Computed values

Formula; System; Functional; Remark; Result
the reaction AlH2(EtCp)* → AlH2* + (EtCp)* on Al/Ru-terminated RuAl(110); -; rev-vdW-DF2; "this method puts whole depositions too far uphill; an adsorbate's ring lies on the surface, and has nearly left its metal"; energy of reaction with all species adsorbed separately 0.09 eV
SiBr2N(CH3)2* dissociation to SiBrN(CH3)2* and Br* on C54-phase TiSi2(131) with mixed Si/Ti termination (indexed with a < b < c); -; rev-vdW-DF2; "not checked against measurements; a bond is so stretched that an adsorbate may be little more than its pieces; a pose with a barely broken bond is lower"; energy of reaction with all species adsorbed separately -0.58 eV
dissociation of adsorbed CH2CCC to adsorbed CHCCC and H on Sc/Si-terminated ScSi(010) (unit cell with c < a < b); -; optB88-vdW//rev-vdW-DF2; not checked against measurements; energy of reaction with all species adsorbed separately 0.34 eV
reaction Hf(NH3)Cp2Cl* → HfCp2Cl* + NH3* on Hf/N-terminated HfN(100); -; RPBE//rev-vdW-DF2; this method puts whole depositions too far uphill; energy of reaction with all species adsorbed separately -0.46 eV
amorphous-phase AlOF; ligand transfer F* + Ga(CH3)3 → CH3* + GaF(CH3)2, which hands CH3 to a top Al atom (originally bonded to 4 F and 2 O), 1.39 nm² cell; RPBE//r2SCAN+rVV10; "not checked against measurements; one site of one small amorphous model; the ligand ends on another atom; the starting site has a lower form"; "energy change of reaction, separated reactants to products after desorption 0.89 eV; E_des of the gaseous product -0.11 eV"
conversion of surface-bound NH3 to surface-bound NH2 and one H adatom on Ru(10-15) with acac preadsorbed at an areal density of 1.8 nm⁻²; 1.69 nm² cell, acac: acetylacetonate; RPBE//rev-vdW-DF2; not checked against measurements; energy of reaction with all species adsorbed separately -0.12 eV
reaction CH3CH2CH3* → CH3CH2CH2* + H* on Si-terminated ZrSi2(021) (axes c < a < b); -; r2SCAN+rVV10//rev-vdW-DF2; not checked against measurements; energy of reaction with all species adsorbed separately -0.93 eV
reaction H2* → 2 H* on Si-terminated PtSi(011) (axes b < a < c) precovered with 5.1 H per nm²; 1.58 nm² cell; optB88-vdW//rev-vdW-DF2; not checked against measurements; energy of reaction with all species adsorbed separately 0.27 eV
elementary step cyclo[CH(CH3)CH2N(CH3)2SiHO]* → SiHN(CH2CH(CH3)(O))(CH3)2* on the Ni(111) surface; -; optB88-vdW//rev-vdW-DF2; not checked against measurements; energy of reaction with all species adsorbed separately 0.86 eV
reaction NiCp2* → Ni(Cp)* + (Cp)* on Ni/Si-terminated NiSi(010) (axes b < a < c); -; rev-vdW-DF2; this method puts whole depositions too far uphill; energy of reaction with all species adsorbed separately -2.62 eV
decomposition of surface-bound N2H4 to surface-bound NH2NH and H on Ir(111) with 7.8 coadsorbed CO per nm²; 1.03 nm² cell; r2SCAN+rVV10//rev-vdW-DF2; "not checked against measurements; the layer rearranges into a higher form than its reference, and a lower one may exist"; energy of reaction with all species adsorbed separately -0.14 eV
elementary step CH3F* + * → CH3* + F* on Mo5Si3(110) with Si termination; -; rev-vdW-DF2; not checked against measurements; energy of reaction with all species adsorbed separately -1.96 eV
Si0.5Ge0.5(100)-(2×1), with one F on each dimer atom; "etch step (*Si)2SiF2 + F(g) → (*Si)SiF3 + *Si• (F• breaking the Si-Si back bond; once the site has reacted with 1 F2), at a site where one Si atom starts bonded to F at 1.59, F at 1.59, Si at 2.34, Si at 2.35 Å, 1.22 nm² cell"; r2SCAN+rVV10; "not checked against measurements; its electronic state is in doubt; one random arrangement of the alloy"; reaction energy from the separated reactants to the product -4.04 eV
amorphous phase of InGaZnO4; reaction Ga-O + NH3 → Ga-NH2 + H-O of one molecule with one Ga-O bond, at one 1.84 Å bond picked as typical, with the attacked Ga bonded to 4 O, and the leaving O to 2 Ga and 1 Zn at angles of 111° and 113° to the bond; r2SCAN+rVV10; "this method missed its lab check on reaction energies; a learned potential made the glass; other bonds change too; the search is unsure in glasses with a metal; the attacked bond doesn't fully break"; ΔEr with respect to the isolated gas molecule and the empty glass host (exothermic if < 0) 1.79 eV
cyclo[CH2CH2CH2CH2CH]* + * → cyclo[CH2CH2CH2CHCH]* + H* on Al-terminated ZrAl3(110) in the D0_23 structure; -; rev-vdW-DF2; not checked against measurements; energy of reaction with all species adsorbed separately 0.02 eV
elementary step Al(CH3CH(CH2)CH3)3Br* + TaBr4* → Al(CH3CH(CH2)CH3)2Br* + Ta(CH3CH(CH2)CH3)Br4* on the Al termination of Al3Ta(110); -; optB88-vdW//rev-vdW-DF2; this method puts whole depositions too far uphill; energy of reaction with all species adsorbed separately 0.78 eV
CHCCHCH(O)CC* dissociation into CHCCHCHO* and C2* on Rh(100); -; RPBE//rev-vdW-DF2; not checked against measurements; energy of reaction with all species adsorbed separately 0.09 eV
bare silicon (100) surface with p(2×2) buckled dimers; reaction SiH3(NiPr2) → SiH3* + NiPr2* (dissociative adsorption), 1.18 nm² cell; RPBE//r2SCAN+rVV10; "not checked against measurements; the path was followed in a higher electronic state"; reaction energy relative to the separated reactants -0.74 eV
CH3CH2OH* → CH3CH2O* + H* on Cp-precovered Mo(110) (2.3 Cp/nm²); 1.75 nm² cell; r2SCAN+rVV10//rev-vdW-DF2; not checked against measurements; energy of reaction with all species adsorbed separately -1.71 eV
Ge(111), with one H on each top Ge atom; etch step (*Ge)3GeH + H(g) → (*Ge)2GeH2 + *Ge• (H• breaking the Ge-Ge back bond), 1.25 nm² cell; r2SCAN+rVV10; not checked against measurements; reaction energy from separated reactants to product -0.83 eV
amorphous phase of GeSe2; reaction Se-Se + H2 → Se-H + H-Se of one molecule with one Se-Se bond, at one 2.35 Å bond picked as typical, with the attacked Se bonded to 1 Se and 1 Ge, and the leaving Se to 1 Se and 1 Ge at an angle of 94° to the bond; r2SCAN+rVV10; "this method missed its lab check on reaction energies; a learned potential made the glass"; ΔEr with respect to the isolated gas molecule and the empty glass host (exothermic if < 0) -0.12 eV
amorphous phase of In2O3; reaction In-O + H2S → In-SH + H-O of one molecule with one In-O bond, mean over 3 typical bonds; rev-vdW-DF2 on r2SCAN+rVV10 geometries; "the same calculation in r2SCAN+rVV10 missed its lab check on reaction energies; a learned potential made the glass; the search is unsure in glasses with a metal; many such bonds gave no path; at some sites the attacked bond doesn't fully break; at some sites it includes a lasting rearrangement of the glass"; ΔEr with respect to the isolated gas molecule and the empty glass host (exothermic if < 0) 2.55 eV
the reaction CH3NC(CH3)N* → CH3NC(CH2)N* + H* on Al-terminated NiAl(100); -; RPBE//rev-vdW-DF2; not checked against measurements; energy of reaction with all species adsorbed separately -0.34 eV
amorphous phase of GeSe; reaction Ge-Ge + CH3OH → Ge-OCH3 + H-Ge of one molecule with one Ge-Ge bond, at one 2.6 Å bond picked as typical, with the attacked Ge bonded to 3 Se and 1 Ge, and the leaving Ge to 2 Se and 1 Ge at angles of 94° and 103° to the bond; r2SCAN+rVV10; "this method missed its lab check on reaction energies; a learned potential made the glass; the attacked bond doesn't fully break"; ΔEr with respect to the isolated gas molecule and the empty glass host (exothermic if < 0) 0.76 eV
amorphous Si2N2O; reaction Si-N + CH3OH → Si-OCH3 + H-N of one molecule with one Si-N bond, at one 1.69 Å bond picked as typical, with the attacked Si bonded to 1 O and 3 N, and the leaving N to 3 Si at angles of 90° and 156° to the bond; rev-vdW-DF2 on r2SCAN+rVV10 geometries; "the same calculation in r2SCAN+rVV10 missed its lab check on reaction energies; a learned potential made the glass; other bonds change too; the attacked bond doesn't fully break"; ΔEr with respect to the isolated gas molecule and the empty glass host (exothermic if < 0) 2.69 eV
reaction Cu(dmap)2* → Cu(dmap)* + dmap* on Al-terminated θ-CuAl2(001); dmap: 1-dimethylamino-2-propoxide; r2SCAN+rVV10//rev-vdW-DF2; "this method puts whole depositions too far uphill; a bond is so stretched that an adsorbate may be little more than its pieces"; energy of reaction with all species adsorbed separately -1.18 eV
methyl-terminated OSG (SiCOH) with Me/Si ≈ 0.33 (Si30C10O55H30 cell); reaction Si-CH3 + HBr → Si-Br + CH4 of one molecule with one Si-CH3 bond, mean over 3 typical bonds; rev-vdW-DF2 on r2SCAN+rVV10 geometries; "the same calculation in r2SCAN+rVV10 missed its lab check on reaction energies; the glass is a bond-switching model"; reaction energy E_rxn (w.r.t. the isolated molecule and bare glass, by-product outgassed, negative if downhill) -0.86 eV
bare siloxane-terminated α-quartz SiO2(0001); reaction WF6 → WF5* + F* (dissociative adsorption), 1.44 nm² cell; HSE06-D3(BJ)//r2SCAN+rVV10; "not checked against measurements; another bond may react more easily; may be largely strain"; reaction energy relative to the separated reactants 2.22 eV
the reaction Pt(cyclo[CCHCHCHCH])(CH3)3* → Pt(CH3)3* + cyclo[CCHCHCHCH]* on Pt(111); -; optB88-vdW//rev-vdW-DF2; "this method puts whole depositions too far uphill; an adsorbate's ring lies on the surface, and has nearly left its metal; a pose with a barely broken bond is lower"; energy of reaction with all species adsorbed separately -0.04 eV
the reaction SiHCl3* → SiHCl2* + Cl* on Ni-terminated δ-Ni2Si(100) (axes b < a < c) precovered with 13.4 Si per nm²; 1.05 nm² cell; optB88-vdW//rev-vdW-DF2; "not checked against measurements; the surface itself rearranges"; energy of reaction with all species adsorbed separately -1.30 eV
elementary step SiH3Cl* → SiH2Cl* + H* at the Si/Ti-terminated (0001) surface of Ti5Si3; -; r2SCAN+rVV10//rev-vdW-DF2; "not checked against measurements; run without spin, with rev-vdW-DF2's change with spin added; the program warned about an electronic state"; energy of reaction with all species adsorbed separately -1.15 eV
the reaction Mo(CH3NCH2)* → Mo* + CH3NCH2* on Mo/Si-terminated tetragonal MoSi2(110); -; optB88-vdW//rev-vdW-DF2; this method puts whole depositions too far uphill; energy of reaction with all species adsorbed separately -0.02 eV